Task: estimate the ωB97M-V//r2SCAN+rVV10 result for the reaction N-H* + HfCp(NMe2)3 → N-Hf(C5H5)(NMe2)2* + HNMe2 (HfCp(NMe2)3 = (cyclopentadienyl)tris(dimethylamido)hafnium) on β-Si$_{3}$N$_{4}$(0001) with 6.0 Si-H/nm² and 6.0 NH/nm² (1.50 nm² supercell) (remark: not checked against measurements).
Answer: reaction energy (from the separated reactants to the separated products) -0.20 eV

Task: estimate the transition-state theory on HSE06-D3(BJ)//r2SCAN+rVV10 result for the reaction SiMe3(NEt2) → SiMe3* + NEt2* (with one of the surface's OH pulled off it and onto the Si, so that the unit has no bond to the surface; SiMe3(NEt2) = (diethylamino)trimethylsilane) on non-crystalline HfO$_{2}$ with 6.7 surface OH groups per square nanometer (cell footprint 1.19 nm², gas pressure set to 10 Pa) (remark: r2SCAN+rVV10 missed its lab check on sticking probabilities; one patch of a glass that a learned potential made; with estimated vibrations).
Answer: log10 of the rate constant of the reaction from the adsorbed state in s⁻¹ (250 °C) -5.2

Q: What does transition-state theory on rev-vdW-DF2//r2SCAN+rVV10 give for the reaction C4H9S* → C4H9* + S* at a full inhibitor layer of butanethiol (bound by BuSH → C4H9S* + ½ H2; 5.9 per nm²) on bare Cu(100) (1.01 nm² cell) (remark: r2SCAN+rVV10 missed its lab check on layers' densities and losses; the products may lie far above their lowest places; with estimated vibrations)?
A: The log10 of the reverse rate constant in s⁻¹ (250 °C) is 8.7.

Task: estimate the transition-state theory on HSE06-D3(BJ)//r2SCAN+rVV10 result for H2O adsorbed on a full inhibitor layer of butanoic acid (bound by nPrCOOH + OH* → C4H7O2* + H2O; 3.4 per nm²) on non-crystalline SiO$_{2}$ with 4.1 surface OH groups per square nanometer (1.45 nm² supercell) (remark: r2SCAN+rVV10 missed its lab check on layers' densities and losses; one patch of a glass that a learned potential made; the slab has a lower form).
Answer: Arrhenius activation energy of molecular desorption (250 °C) 0.34 eV, log10 of the rate constant of molecular desorption in s⁻¹ (150 °C) 12.0 and log10 of the rate constant of molecular desorption in s⁻¹ (250 °C) 12.8

Task: estimate the transition-state theory on r2SCAN+rVV10 result for RuO4 adsorbed on a full inhibitor layer of (dimethylamino)dimethyl(octyl)silane (bound by SiMe2(nOct)(NMe2) → SiC12H28N* + ½ H2; 1.9 per nm²) on bare Ru(0001) (1.57 nm² cell) (remark: not checked against measurements; the adsorbed precursor is ionized, so this holds only at about one per cell; the inhibitors move aside, over an unknown barrier; with estimated vibrations).
Answer: Arrhenius activation energy of molecular desorption (250 °C) 1.07 eV, log10 of the prefactor of molecular desorption in s⁻¹ (250 °C) 15.4, log10 of the rate constant of molecular desorption in s⁻¹ (150 °C) 2.6, log10 of the rate constant of molecular desorption in s⁻¹ (250 °C) 5.1 and log10 of the rate constant of molecular desorption in s⁻¹ (350 °C) 6.7

Q: What does r2SCAN+rVV10 give for the reaction [C2H6N]* + Ru(EtCp)(NC4H4) → EtCp* + [C2H6N]Ru(NC4H4) (Ru(EtCp)(NC4H4) = (ethylcyclopentadienyl)(pyrrolyl)ruthenium) at a full inhibitor layer of bis(dimethylamino)dimethylsilane (bound by SiMe2(NMe2)2 → SiC4H12N* + C2H6N*; 1.1 per nm²) on bare TiN(100) (1.78 nm² cell) (remark: not checked against measurements; from a constrained structure, not a true saddle)?
A: The transition-state energy (relative to the separated reactants) is 3.10 eV.

Q: What does transition-state theory on r2SCAN+rVV10 give for HfCl4 adsorbed on a full inhibitor layer of FC6H4NH2 (bound by FC6H4NH2 → C6H5NF* + ½ H2; 2.7 per nm²), less one molecule per cell, on bare W(110) (1.48 nm² cell) (remark: not checked against measurements; with estimated vibrations)?
A: The Arrhenius activation energy of molecular desorption (250 °C) is 1.91 eV, the log10 of the prefactor of molecular desorption in s⁻¹ (250 °C) is 18.3, the log10 of the rate constant of molecular desorption in s⁻¹ (150 °C) is -4.4, the log10 of the rate constant of molecular desorption in s⁻¹ (250 °C) is -0.1 and the log10 of the rate constant of molecular desorption in s⁻¹ (350 °C) is 2.9.